Crystal, Space group, Functional, Product of resistivity and electron mean free path along the least favourable axis [×10⁻¹⁶ Ω m²]
tetragonal Pd14InSb, "P4/mmm, tetragonal", r²SCAN, 11.6
MgNiCu2, P4/mmm, r²SCAN, 20.9
tetragonal YSc4Ag5, "P4/mmm, tetragonal", r²SCAN, 18.9
tetragonal Ag2ZnAlS4, "I-4, tetragonal", r²SCAN, 40.9